Computed values

With r2SCAN meta-GGA, we obtain for an O atom (bonded to 2 In and 1 Zn at 1.95 to 2.14 Å) in amorphous oxide with a metal composition of In:Ga:Zn = 5:1:6 (pristine structure from quench run 2) (remark: such values missed their lab check; a learned potential made the glass) a ¹⁷O quadrupolar coupling constant C_Q of 4.72 MHz and an asymmetry ηQ of the quadrupole coupling tensor of 0.71.